Simulation summary

Task: estimate the DFT (r2SCAN) result for Ti2Cr2C3 in C2/m, No. 12.
Answer: atomic volume 10 Å3/atom

Task: estimate the DFT-LDA result for Pb2CdSe2Te in P3m1.
Answer: ΔE_f -0.4 eV/atom